First-principles data

HSE06 gives a La$_{\mathrm{Hf}}$-Si$_{\mathrm{Hf}}$ pair in ordered Hf$_{0.5}$Zr$_{0.5}$O$_2$ in Pc (polar orthorhombic phase, Hf and Zr in alternate (001) planes, charge 0, spin 1/2, about C1 symmetry, nucleus: Zr with 7 O at 2.05 to 2.26 Å, 2.26 Å from the atom with the most spin) (remark: a lower, rearranged state exists; the isotropic part is numerically unsure by about 3 MHz; the isotropic part lacks core polarization) a ⁹¹Zr hyperfine interaction tensor eigenvalue closest to zero of 10.9 MHz, a ⁹¹Zr hyperfine interaction tensor eigenvalue of second-largest magnitude of 11.6 MHz and a zirconium-91 principal hyperfine coupling (largest in magnitude) of 12.6 MHz.

r2SCAN on PBEsol geometries gives randomly distributed substitutional Si on Cr sites in cubic Cr$_3$Si (trichromium silicide) in Pm$\bar{3}$n (starting from ferromagnetic order, with defects on 8% of chromium positions, or 6.2 out of 100 sites in the crystal) (remark: this functional tends to overestimate metals' moments) an electronic density of states at the Fermi energy, N(E$_F$) of 0.67 states/(eV atom).

RPBE on rescaled r2SCAN geometries predicts that C$_{\mathrm{i}}$ in cubic WN (tungsten mononitride) in Pm$\bar{3}$m (CH$_4$ and H$_2$ partial pressures of 1 bar each, compound formation neglected) (remark: not checked against measurements) has a log10 of the carbon solubility (atoms per host atom) at 100 °C of -13.9 and a log10 of the carbon solubility (atoms per host atom) at 400 °C of -5.8.

r2SCAN on HSE06 geometries gives Rh$_{\mathrm{i}}$ in α-aluminium oxide in R$\bar{3}$c (charge +1, spin 1, about S6 symmetry, nucleus: O with 4 Al at 1.88 to 2.09 Å and 1 Rh at 2.15 Å, 2.15 Å from the atom with the most spin, mean of 6 alike) a ¹⁷O quadrupolar coupling constant C$_Q$ of 1.71 MHz and a net spin within the atom's Voronoi cell of 0.085 electrons.

HSE06 on r2SCAN geometries predicts that an O atom (bonded to 2 In and 2 Zn; 3.39 Å from the defect) at two interstitial H from a split H2 (charge 0; as one H on metal and a hydroxyl; the metals nearest to either H are Zn at 1.6 Å, Zn at 2.4 Å, In at 2.5 Å, Zn at 2.6 Å and In at 2.7 Å) in amorphous In-Zn oxide (In:Zn = 2:1) (remark: such values missed their lab check; a learned potential made the glass) has a ¹⁷O quadrupolar coupling constant C_Q of -1.79 MHz.

r2SCAN+rVV10 gives the etch step (*O)SiF2(CH3) + H2O(g) → *OH + SiF2(CH3)(OH)(g) (H2O breaking the last Si-O back bond) on low-cristobalite SiO$_2$(101) carrying 4.9 single silanol (≡Si–OH) sites per nm² (lateral cell size: 1.63 nm²) (remark: not checked against measurements) an adsorption energy of the pre-reaction complex (negative if exothermic) of -0.71 eV, an energy of reaction for infinitely separated reactants and products of 0.33 eV, an energy change on forming the adsorbed products from the separated reactants of -0.38 eV and a desorption energy of the gas-phase product of 0.71 eV.

LAK on r2SCAN geometries gives an O atom (bonded to 1 In, 1 Ga and 2 Zn; 3.79 Å from the defect) at interstitial H (charge -1; as a hydroxyl; nearest metals Ga at 2.5 Å, Zn at 2.5 Å, Zn at 2.6 Å, Ga at 2.7 Å and In at 2.9 Å) in a-InGaZnO (In:Ga:Zn = 1:3:2) (remark: such values missed their lab check; a learned potential made the glass; metals trap two of the electrons, and in HSE06 such forms are almost never as stable as charge +1; includes a lasting rearrangement of the glass) a ¹⁷O quadrupolar coupling constant C_Q of -4.02 MHz.

PBEsol gives the band of the C-H stretch of CH3 bonded to C (the lower in wavenumber of 2 such; one mode per cell) at the reacting site before the step Et* → CH2=CH2* + H* (earlier: Et is adsorbed alone) on bare Mo(110) (1.1 nm² cell) a mean length of the bonds involved in the stretch of 1.183 Å.

HSE06 ΔSCF on r2SCAN+rVV10 geometries gives a C atom (in C6H16HfN2; bonded to 3 H and N; one of 2 alike) of the adsorbed product of the step O-H* + O-Hf(NEtMe)3* → (O)2Hf(NEtMe)2* + HNEtMe (earlier: Hf(NEtMe)4 binds at O-H and loses NEtMe as HNEtMe) on hydroxylated monoclinic ZrO2(001), with 7.5 bridging OH per nm² (coverage 0.93 per nm²) (remark: its lab check passed, but had no case like this; the product may have lower forms) a C 1s binding energy (referenced to the vacuum level of the adsorbate-free surface, calibrated to one measured line) of 290.74 eV.

ωB97M-V//ωB97X-D3(BJ) predicts that gaseous La(NH2)(OEt) (name: amido(ethoxo)lanthanum) (remark: not checked against measurements) has an adiabatic electron affinity EA_ad of 0.63 eV.

r2SCAN+rVV10 on rev-vdW-DF2 geometries predicts that an ordered monolayer of the thiol C6HF5S (R-SH → RS* + ½ H2, R = pentafluorophenyl) on bare TiN(100) (2.8 molecules per nm², 1 per cell) (remark: this kind of calculation missed its lab check; such changes were mostly too negative) has a work function change upon coating of 2.01 eV.

transition-state theory with Eckart tunneling on PW6B95-D3(BJ)//ωB97X-D3(BJ) gives the gas-phase reaction Ru(C2H5)Cp(CO)2 + C6H5OH → Ru(OC6H5)Cp(CO)2 + C2H6 (second reactant: a molecular model of a phenolic hydroxyl; surface modeled: an oxidised carbon mask, or a resist) (remark: not checked against measurements) a log10 of the high-pressure-limit rate constant (cm³ molecule⁻¹ s⁻¹) at 100 °C of -35.2, a log10 of the high-pressure-limit rate constant (cm³ molecule⁻¹ s⁻¹) at 200 °C of -31.2, a log10 of the high-pressure-limit rate constant (cm³ molecule⁻¹ s⁻¹) at 300 °C of -28.5 and a log10 of the high-pressure-limit rate constant (cm³ molecule⁻¹ s⁻¹) at 400 °C of -26.6.

r2SCAN+rVV10 predicts that an unsupported w-AlN(11$\bar{2}$0) film (P6_3mc, 10 cation layers) (with 4 adsorbed H$_2$O per face in a 27 Å² surface unit cell) (remark: the same calculation in HSE06 missed its lab check; some molecules are loosely bound and turn easily; sensitive to the arrangement of H; the k-mesh can miss a band edge) has a mean bulk-based ionization potential (IP) of the top and bottom surfaces of 5.98 eV.

r2SCAN on HSE06 geometries predicts that Ni$_{\mathrm{Si}}$ in zinc-blende Si$_{0.5}$Ge$_{0.5}$ (atomically ordered alloy, nearly Cs-symmetric defect with q = -1 and S = 1/2) (remark: not the lowest state that a search found; not HSE06's ground state) has a net spin magnetization summed over all Ge sites of 0.24 electrons, a net spin magnetization summed over all Ni sites of 0.58 electrons and a net spin magnetization summed over all Si sites of 0.18 electrons.

ωB97M-V//ωB97X-D3(BJ) predicts that the gas-phase dissociative ionization e⁻ + Hf(OMe)3(OSiMe3) → Hf(OMe)2(OSiMe3)⁺ (rearranged) + OCH3 + 2 e⁻ (remark: not checked against measurements) has a thermochemical threshold at 0 K of 10.70 eV.

PBEsol on r2SCAN geometries predicts that an added Mn atom in a-SiCN:H (H content 39 at.%) (charge state +1, E$_F$ at midgap, averaged over the lowest-energy site of each cell) (remark: not checked against measurements; the glass is a bond-switching model) has a formation energy in the Mn-rich limit (bulk Mn reference) of 2.77 eV and an E$_{sol}$ (ref. free Mn atom) of -1.78 eV.

transition-state theory with Eckart tunneling on CCSD(T)//ωB97X-D3(BJ) predicts that the Ta(CH$_2$)(CH$_3$)$_2$Cl$_2$ + HCl abstraction channel of the gas-phase Cl + Ta(CH$_3$)$_3$Cl$_2$ reaction (remark: not checked against measurements; overstated, as the saddle lies below the reactants; its basis overbinds saddles with such heavy atoms, so the barrier is probably too low) has a log10 of the high-pressure-limit rate constant (cm³ molecule⁻¹ s⁻¹) at 100 °C of -10.1, a log10 of the high-pressure-limit rate constant (cm³ molecule⁻¹ s⁻¹) at 200 °C of -10.4, a log10 of the high-pressure-limit rate constant (cm³ molecule⁻¹ s⁻¹) at 300 °C of -10.5 and a log10 of the high-pressure-limit rate constant (cm³ molecule⁻¹ s⁻¹) at 400 °C of -10.6.

r2SCAN with semicore states gives a Ga atom (bonded to 4 O at 1.80 to 1.86 Å) in amorphous oxide of Ga and Zn in the atomic ratio 1:2 (undefected host, quenched structure no. 7) (remark: such values missed their lab check; a learned potential made the glass) a ⁷¹Ga quadrupolar coupling constant C_Q of 15.1 MHz.

HSE06-D3(BJ)//r2SCAN+rVV10 predicts that a neutral Mg atom on Ga's site in adsorbate-free c(4×4)β GaAs(001) (1.28 nm² simulation cell) (remark: r2SCAN+rVV10 missed its lab check; may include the trapping of the dopant's carrier) has a segregation energy E(atomic layer 3) − E(atomic layer 9) of -0.70 eV.

PBEsol on HSE06 geometries gives an O vacancy with added N (charge +5; 1.4 Å into the amorphous SiO2 from the interface; nearest its centre are N at 0.0 Å, O at 1.2 Å and O at 1.3 Å) in a stack of orthorhombic Hf$_{0.5}$Zr$_{0.5}$O$_2$(100)/amorphous SiO$_2$ stack (remark: atoms' shifts narrowly missed their lab check; one small model of the interface; the alloy is an ordered stand-in; includes a wider rearrangement of the stack; atoms move off their sites) a defect-induced O 1s BE shift without final-state effects (one atom 3.4 Å from the defect center, higher signed value of the 2 site types there) of 1.41 eV, a defect-induced Si 2p BE shift without final-state effects (one atom 3.6 Å from the defect center, lower signed value of the 2 site types there) of 1.14 eV, a defect-induced Si 2p BE shift without final-state effects (one atom 3.6 Å from the defect center, higher signed value of the 2 site types there) of 1.33 eV and a defect-induced initial-state O 1s core-level shift for one atom 3.7 Å from the defect center of 1.20 eV.

HSE06 ΔSCF on r2SCAN geometries gives a Ga atom (neighbours O at 1.87, 1.96, 2.03 and 2.04 Å; H at 1.58 Å; nearest metal Zn at 2.93 Å; 1.58 Å from the defect) at an O vacancy holding two H (charge +2; as one H on metal and a hydroxyl; the missing O was bonded to 1 In and 2 Ga; nearest metals Ga at 1.9 Å, Ga at 2.2 Å, In at 2.8 Å, In at 3.4 Å and In at 3.5 Å) in a-InGaZnO (In:Ga:Zn = 3:1:1) (remark: not checked against measurements; a learned potential made the glass; without the cell's charged background, about 0.2 eV higher per unit of positive charge) a ΔE$_B$(Ga 2p) with respect to the pristine-film Ga average of -0.33 eV.

BEEF-vdW on rev-vdW-DF2 geometries gives an ordered monolayer of the alkyne C12H5F17 (R-C≡CH → RCC* + ½ H2, R = 1H,1H,2H,2H-perfluorodecyl) on bare (110)-oriented RuAl surface (coverage 2.66 molecules nm⁻², 1 per surface cell) (remark: this kind of calculation missed its lab check; r2SCAN+rVV10's magnetism here may be an artefact; such changes were mostly too negative) a work function change upon coating of 0.72 eV.

r2SCAN+rVV10//rev-vdW-DF2 predicts that breakdown of COH already adsorbed on Al-terminated NiAl(100) into OH* and adsorbed C (remark: the same calculation in rev-vdW-DF2 missed its lab check; the saddle has no imaginary mode on a rigid slab) has a barrier height from the adsorbed reactant to the transition state of 0.22 eV.

rev-vdW-DF2//r2SCAN+rVV10 gives the reaction O-AlMe(OiPr)* + H2O → O-Al(OH)(OiPr)* + CH4 (co-reactant's ligand exchange; following O-H* + AlMe2(OiPr) → O-AlMe(OiPr)* + CH4; the grafted Al is bonded to one O and one OH of the surface) on hydroxylated ($\bar{1}$11) surface of monoclinic HfO$_2$, bearing 2.3 terminal and 2.3 bridging OH groups per square nanometre (1.31 nm² simulation cell) (remark: not checked against measurements) a precursor-state adsorption energy before reaction (negative = bound) of -1.24 eV, an E$_{rxn}$ (separated products vs. separated reactants) of -1.34 eV, a pre-desorption reaction energy, from separated reactants to adsorbed products of -1.57 eV and a desorption energy of the gaseous product of 0.23 eV.

HSE06 gives interstitial C near the interface of SiO2 on 4H-SiC(11-20) (0.7 Å into the 4H-SiC from interface 2, bonded to 1 C + 3 Si at charge +2, bonded to 1 C + 3 Si at charge -2) (remark: one site in one model; not converged with the cell's size; its depth differs with its charge; this method missed its lab check) an E$_{vert}$(+2 → +1) − E$_V$ in 4H-SiC of 1.05 eV, a Franck-Condon shift in the final state of the +2 → +1 charge transition of 0.78 eV and a mass-weighted displacement ΔQ between charge states +2 and +1 of 1.8 amu^½ Å.

r2SCAN gives P on Si's site in Si2N2O in Cmc21 (net spin 0 μB at charge +1 and 1 μB at charge 0) (remark: one charge is never the lowest (negative U); such energies were too low in their lab check) an E$_{abs}$ for electron photoemission to the conduction band from q = 0 (vertical) of 3.76 eV and an E$_{em}$^vert (h⁺ capture, initial q = 0) of 1.87 eV.

r2SCAN on r2SCAN+rVV10 geometries gives an unsupported w-ZnO(0001) film (P6_3mc, 7 cation layers) (2×2 cell, with 2 × (OH⁻ added on the positive face and H⁺ added on the negative face), doped with 1 Ga for Zn and 1 N for O per 36 Å² cell, dopants in the outermost cation layer at the polarization's negative face) (remark: not checked against measurements) a solution energy (taking up β-Ga2O3 and NH3 and giving off wurtzite ZnO and H2O) of 0.195 eV per Ga.

r2SCAN+rVV10 predicts that a gain peak (mostly the antisymmetric C-H stretch of CH3 bonded to Si) in the infrared difference spectrum (after less before, reacting groups only, field normal to the surface, 20 cm-1 line width) of the step SiMe3(NMe2) → SiMe3* + NMe2* on bare Au(111) (1.2 nm² cell) (remark: such values missed their lab check in r2SCAN+rVV10; the real surface's full reconstruction is left out; the product may have lower forms) has a vibrational frequency in the harmonic approximation of 3076 cm^-1.

optB88-vdW//rev-vdW-DF2 predicts that the reaction Ti(N(CH3)2)2Cl2* → Ti(N(CH3)2)Cl2* + N(CH3)2* on Al-terminated Al3Ti(110) precovered with 5.0 C2H5 per nm² (periodic surface cell of 1.4 square nanometres) (remark: the same calculation in rev-vdW-DF2 missed its lab check on clean surfaces' barriers; the barrier may be too high, as the path starts above the reactants' lowest state; the saddle has no imaginary mode on a rigid slab; the program warned about an electronic state; the layer rearranges into a higher form than its reference, and a lower one may exist; it binds differently on the clean surface) has a difference in gas-referenced transition-state energy between the covered and clean surfaces (covered − clean) of 3.27 eV.

RPBE gives Ru at the coincidence interface of Mo(110) with N-terminated TiN(111) (one solute atom per 0.98 nm², matched at 14:13 surface cells, rotated by 0.8°, TiN strained by 0.2% and -2.7%) (remark: not checked against measurements; an idealized interface, with no sites tried inside the TiN) an energy change on moving the solute from a substitutional site in bulk Mo to the most stable segregation site of -0.57 eV.

PBEsol (partly with r2SCAN force constants) + T-matrix and Boltzmann transport gives Be$_{\mathrm{Ga}}$ in rhombohedral ZnInGaO$_4$ (IGZO) in R3m (ordered host, 1×10²⁰ defects per cm³ in charge state -1, excluding free-carrier scattering) (remark: the same calculation in r2SCAN missed its lab check on dopants that give free carriers; the defect's scattering is probably a little low; the real, disordered material conducts heat much less well) a lattice contribution to the thermal conductivity in the c direction at 300 K of 15.0 W/mK.

r2SCAN+rVV10 gives polar orthorhombic Hf$_{0.5}$Zr$_{0.5}$O$_2$ with Sn substituting for 6.25% of the cations ((001)-oriented film at -2% epitaxial strain, biaxial, one Hf$_{15}$Zr$_{15}$Sn$_2$O$_{64}$ special quasirandom structure, uniform switching through the t-phase) an average anion displacement relative to the cations of 0.599 Å and a Z* of an anion averaged over its travel of -2.02 e.